clean Ru(0001), reaction [C4H10O3P]H* + RuCp2 → [C4H10O3P]Ru(C5H5)* + CpH (RuCp2 = bis(cyclopentadienyl)ruthenium) at a full inhibitor layer of butylphosphonic acid (bound by BuPO3H2 → PC4H10O3* + ½ H2; 5.7 per nm²), 10 Pa gas pressure, 1.57 nm² cell
functional: transition-state theory on r2SCAN+rVV10
remark: not checked against measurements; from a constrained structure, not a true saddle; the reference layer relaxed to a lower form; with estimated vibrations
log10 of the prefactor of the reaction from the adsorbed state in s⁻¹ (250 °C): 12.1
log10 of the rate constant of the reaction from the adsorbed state in s⁻¹ (250 °C): -62.5

electron-attachment-induced fragmentation of an isolated Mo(O2CH)3 molecule into isomerized Mo(O2CH)2⁻ and O2CH
functional: r2SCAN-D4//ωB97X-D3(BJ)
remark: not checked against measurements; a ground state's spin is unsure
thermochemical threshold energy at 0 K: 3.25 eV

dissociation of adsorbed SiBr2N(CH3)2 into SiBrN(CH3)2* and Br* on Si-terminated Mo3Si(110)
functional: rev-vdW-DF2
remark: this method missed its lab check; no saddle was found on the path
energy of the proposed path's top above the adsorbed reactant: 0.23 eV

freestanding (101)-oriented HfO2 thin film 8 cation layers thick, cut from the ferroelectric orthorhombic Pca2_1 phase, clean slab at +3% equibiaxial strain, polar axis along [001]
functional: r2SCAN+rVV10
remark: not checked against measurements; it may have no barrier to the lower form; only metastable
spacing between cation layers 1 and 2 (counted from the polarization's positive face): 1.231 Å
spacing between cation layers 2 and 3 (counted from the polarization's positive face): 2.066 Å
spacing between cation layers 3 and 4 (counted from the polarization's positive face): 1.625 Å
spacing between cation layers 4 and 5 (counted from the polarization's positive face): 1.794 Å
spacing between cation layers 5 and 6 (counted from the polarization's positive face): 1.791 Å
spacing between cation layers 6 and 7 (counted from the polarization's positive face): 1.740 Å

gas-phase dissociative ionization e⁻ + PH2(OtBu) → PH(OtBu) + H⁺ + 2 e⁻
functional: PBE0-D3(BJ)//ωB97X-D3(BJ)
remark: not checked against measurements
thermochemical threshold energy at 0 K: 16.73 eV

aqueous conversion of [VOF(H2O)4]⁺ (distorted octahedral, doublet) to [VOF(H2O)3]⁺ (square pyramidal, doublet), stoichiometry completed with H₂O(l)
functional: ωB97M-V/SMD//B3LYP-D4 with no outer waters
remark: not checked against measurements
standard Gibbs energy change at 25 °C: 9.5 kJ/mol

amorphous SiOCN network in which 11% of the atoms are hydrogen (simulation cell Si40O40N18C10H14), reaction Si-N + HCl → Si-Cl + H-N of one molecule with one Si-N bond, N bound to 3 Si is displaced from Si with 2 O and 2 N ligands, at a single representative 1.72 Å bond forming Si–N–Si angles of 122° and 127°
functional: rev-vdW-DF2 on r2SCAN+rVV10 geometries
remark: barely checked against measurements; the glass is a bond-switching model; probably about 0.2 eV too low, to judge by coupled cluster on molecules; the attacked bond doesn't fully break
transition-state energy (relative to the free gas and the empty glass): 1.44 eV
activation barrier (from the molecule's lowest state beside the bond): 0.83 eV

zinc-blende-type GaN alloyed with Mg and Hf at cation fractions of 4.17% and 4.17%, respectively, fully relaxed, single Ga44Mg2Hf2N48 SQS
functional: DFT-PBEsol
remark: not checked against measurements
energy relative to the wurtzite phase: 25.0 meV per formula unit

CaMgSi2O6 (amorphous), reaction Mg-O + H2O → Mg-OH + H-O of one molecule with one Mg-O bond, at one 2.1 Å bond picked for a low transition state, with the attacked Mg bonded to 4 O, and the leaving O to 1 Si, 1 Mg and 2 Ca at angles of 92°, 97° and 110° to the bond, with the molecule beside it, before it reacts
functional: r2SCAN+rVV10
remark: a learned potential made the glass; other bonds change too
Bader charge of the attacked Mg: 1.70 e
Bader charge of the leaving O: -1.56 e
Bader charge of the molecule's O: -1.41 e
Bader charge of the transferred H: 0.66 e

the aqueous cleavage of the Si-O bond of Si(CH3)3-OSiH3 (a cluster model of a low-k organosilicate) by NH2OH (by its O), 3 further explicit waters, etchant at 1 mol/L, associative path
functional: LC-ωPBE-D3(BJ)/SMD//B3LYP-D4
remark: this method missed its lab check
Gibbs energy of the reactant complex relative to the separated reactants (25 °C): 30.3 kJ/mol
Gibbs energy of the first transition state relative to the separated reactants (Si-O forms, 25 °C): 91.9 kJ/mol
Gibbs energy of the intermediate relative to the separated reactants (adduct, 25 °C): 87.1 kJ/mol
Gibbs energy of the second transition state relative to the separated reactants (Si-O breaks, 25 °C): 110.5 kJ/mol
Gibbs energy of the product complex relative to the separated reactants (25 °C): 47.0 kJ/mol

gaseous ScCl3(SMe2), name: trichloro(dimethyl sulfide)scandium
functional: r2SCAN-D4//ωB97X-D3(BJ)
remark: not checked against measurements
vertical ionization energy: 9.92 eV
adiabatic ionization energy: 9.24 eV
vertical electron affinity: 0.36 eV
adiabatic electron affinity: 0.83 eV
anion vertical detachment energy: 1.36 eV

stepped silicon (001)-(2×1) surface, rebonded SB edge structure, all other surface sites capped by Cl, reaction Cl* + H* → HCl(g) (recombinative desorption) at two neighbouring rebonded atoms at a step's foot (Si-Cl and Si-H), 4.73 nm² surface cell
functional: r2SCAN+rVV10
zero-point correction to the reaction energy (to the separated products): -0.08 eV

amorphous In-Zn oxide (In:Zn = 1:3), O atom (bonded to 1 In and 3 Zn; 2.96 Å from the defect) at an O vacancy holding one H (charge -1; as H on metal; the missing O was bonded to 1 In and 3 Zn; nearest metals Zn at 1.5 Å, Zn at 1.7 Å, Zn at 1.8 Å, Zn at 2.6 Å and Zn at 2.9 Å)
functional: DFT (r2SCAN)
remark: such values missed their lab check; a learned potential made the glass; metals trap two of the electrons, and in HSE06 such forms are almost never as stable as charge +1; the sign means little, as η is near 1
quadrupole coupling C_Q of ¹⁷O: -1.50 MHz
field-gradient asymmetry η: 0.99

amorphous TiO2 with 4.1 OH per nm², reaction O-H* + Ru(tmm)(CO)3 → O-Ru(CO)3(tmm·H)* (Ru(tmm)(CO)3 = tricarbonyl(trimethylenemethane)ruthenium) at a full inhibitor layer of butylphosphonic acid (bound by BuPO3H2 + OH* → PC4H10O3* + H2O; 3.4 per nm²), less one molecule per cell,, 1.46 nm² cell, gas at 10 Pa
functional: transition-state theory on HSE06-D3(BJ)//r2SCAN+rVV10
remark: not checked against measurements; a higher saddle may lie on the way; a lower path may exist; from a constrained structure, not a true saddle; one patch of a glass that a learned potential made; the product can fall back, so it assumes a further step that takes 1 s; the reference layer relaxed to a lower form; with estimated vibrations
log10 of the net rate per site in s⁻¹, ignoring competing reactions (150 °C): -31.4
log10 of the net rate per site in s⁻¹, ignoring competing reactions (250 °C): -27.9
log10 of the net rate per site in s⁻¹, ignoring competing reactions (350 °C): -25.7

amorphous InGaZnO4 of low density (4.75 g/cm³), O atom (bonded to 1 Ga and 2 Zn; 2.66 Å from the defect) at an O vacancy (charge +2; the missing O was bonded to 1 In and 3 Zn; nearest metals In at 2.0 Å, Zn at 2.0 Å, Zn at 2.3 Å, Zn at 3.1 Å and Zn at 3.2 Å)
functional: HSE06 on r2SCAN geometries
remark: such values missed their lab check; a learned potential made the glass
quadrupole coupling C_Q of ¹⁷O: 5.99 MHz

one Al atom on free-standing monolayer 1H-MoTe2 with one Te vacancy in the upper face, where it lands from below
functional: r2SCAN+rVV10
remark: this method missed its lab check
height above the sheet's mid-plane: -3.68 Å

gas-phase ion-pair formation e⁻ + GaMe(nBu) → GaMe⁺ + nBu⁻ + e⁻
functional: CCSD(T)//ωB97X-D3(BJ)
remark: not checked against measurements
thermochemical threshold energy at 0 K: 9.11 eV

gaseous GaH3(NHMe2), name: (dimethylamine)trihydridogallium
functional: ωB97M-V//ωB97X-D3(BJ)
remark: not checked against measurements
vertical ionization energy: 9.85 eV
adiabatic ionization energy (the cation is in loosely held pieces): 8.12 eV

clean W(110), reaction [C6H5N]H* + Hf(MeCp)2Me(OMe) → [C6H5N]Hf(MeCp)2(OMe)* + CH4 (Hf(MeCp)2Me(OMe) = methoxo(methyl)bis(methylcyclopentadienyl)hafnium) at a full inhibitor layer of aniline (bound by aniline → C6H6N* + ½ H2; 2.0 per nm²), 1.48 nm² supercell
functional: optB88-vdW//r2SCAN+rVV10
remark: not checked against measurements
reaction energy (from the separated reactants to the adsorbed products): -2.10 eV
reaction energy (from the separated reactants to the separated products): -1.80 eV

amorphous Al2O3 with 7.2×10¹⁴ OH/cm², reaction HfCpCl3 → Hf(C5H5)Cl2* + Cl* (with one of the surface's OH pulled off it and onto the Hf in the product's settled form; HfCpCl3 = trichloro(cyclopentadienyl)hafnium), 1.11 nm² supercell
functional: optB88-vdW//r2SCAN+rVV10
remark: r2SCAN+rVV10 missed its lab check on barriers; one patch of a glass that a learned potential made; other bonds change too; the saddle may be that of another motion; the slab has a lower form
transition-state energy (relative to the separated reactants): -0.89 eV

gas-phase reaction SiCl3(CH2CH2CH3) + Si(OCH3)(OSiH3)3 → SiCl2(OCH3)(CH2CH2CH3) + SiCl(OSiH3)3, second reactant: a molecular model of a methoxy group; surface modeled: silica
functional: ωB97X-D3(BJ)
Si-O distance (new bond in the first product): 1.62 Å
Si-O Mayer bond order (new bond in the first product): 1.26
Hirshfeld charge on the Si in the first product: 0.42 e
Si-Cl distance (new bond in the second product): 2.06 Å
Si-Cl Mayer bond order (new bond in the second product): 1.12
Hirshfeld charge on the Si at the reaction site in the second product: 0.57 e

isolated system of one neutral xenon atom and one neutral lutetium atom, lowest state found, referenced to the free atoms
functional: scalar-relativistic ωB97M-V
remark: not checked against measurements
interaction energy (2.6 Å apart): 1.300 eV
interaction energy (2.8 Å apart): 0.696 eV
interaction energy (3 Å apart): 0.376 eV
interaction energy (3.25 Å apart): 0.170 eV
interaction energy (3.5 Å apart): 0.065 eV
interaction energy (3.75 Å apart): 0.009 eV

gallium nitride, Sc–vacancy defect pair (ScGa–VN), N↑ − N↓ equivalent to 0 μB at q = +3 and 1 μB at q = +2, higher-lying local minimum at q = +3
functional: DFT (r2SCAN)
remark: the pair isn't bound at some charges; one charge would lose its carrier to a band; such energies were too low in their lab check
vertical emission energy if radiative (electron capture at charge +3): 2.06 eV
vertical photoionization energy (hole release from charge +3): 0.31 eV

amorphous In-Ga-Zn oxide (In:Ga:Zn = 2:1:2), In atom (bonded to 6 O at 2.08 to 2.25 Å), defect-free, quenched sample 2
functional: HSE06 on r2SCAN geometries
remark: such values missed their lab check, which had only other elements; a learned potential made the glass; the sign means little, as η is near 1
quadrupole coupling C_Q of ¹¹⁵In: 186 MHz

the gas-phase dissociative ionization e⁻ + BMe2(iPr) → BMe(iPr)⁺ + CH3 + 2 e⁻
functional: PBE0-D3(BJ)//ωB97X-D3(BJ)
remark: not checked against measurements
thermochemical threshold energy at 0 K: 10.17 eV

gaseous Cu(OMe), name: methoxocopper
functional: ωB97X-D3(BJ)
Cu-O distance: 1.793 Å

zinc and zirconium co-doped AlN, rocksalt phase, at 4.17% and 4.17% of the cation sites, respectively, fully relaxed, single Al44Zn2Zr2N48 SQS
functional: r2SCAN+rVV10
remark: not checked against measurements
lattice constant a: 4.082 Å

neutral Ge–Si bond hydrolysis in GeH(GeH3)(SiH3)–SiH3 (SiGe cluster model) in water, pure water, 3 explicit water molecules added, direct reaction, no adduct formed
functional: ωB97M-V/SMD//B3LYP-D4
remark: this method missed its lab check; in ωB97M-V/SMD it lies below a neighboring minimum, so is no barrier from that side
Gibbs energy of the second transition state relative to the separated reactants (2 H transfers, 25 °C): 188.9 kJ/mol

zinc-blende InP [F-43m], P on In's site next to interstitial H, in its lowest form at each charge
functional: DFT (r2SCAN)
relaxation volume (charge +1, Fermi level at the valence band top): -2.1 Å³
relaxation volume (charge +1, Fermi level at the conduction band bottom): 11.6 Å³
slope of the formation energy with tensile biaxial strain in the (001) plane (charge +1, Fermi level at the valence band top): 8 meV/%
slope of the formation energy with tensile strain under uniaxial stress along [110] (charge +1, Fermi level at the valence band top, minimum over orientations): -31 meV/%
slope of the formation energy with tensile strain under uniaxial stress along [110] (charge +1, Fermi level at the valence band top, maximum over orientations): 39 meV/%

N dangling bond with three Ga back bonds close to the interface of Al2SiO5 on (0001) GaN, 1.2 Å deep in GaN, interface 2, N-face (000-1) GaN/Al2SiO5
functional: HISS
remark: one site in one model; the same calculation in HSE06 failed its lab check on Si and SiC
transition level above valence band of GaN (0/-1): 1.81 eV

a-In2O3, O atom (neighbours In at 2.10 Å (which has 6 O), In at 2.12 Å (6 O), In at 2.17 Å (6 O), In at 2.21 Å (5 O)), quenched, defect-free, sample ID 1
functional: r2SCAN ΔSCF
remark: not checked against measurements; a learned potential made the glass
core-level O 1s binding-energy shift (relative to its element's mean in the defect-free film): 0.51 eV

2-atom Ir cluster on bare Si0.5Ge0.5(100), with buckled dimers (p(2×2)), lowest-energy configuration found, surface reaction allowed
functional: HSE06+D3(BJ)//r2SCAN+rVV10
remark: the same calculation in r2SCAN+rVV10 missed its lab check; may include a change of the surface itself; an atom lies within the surface; it reacts with the surface, and a lower structure may well be missing; the program warned about an electronic state
binding energy per atom against free atoms (positive if bound): 6.44 eV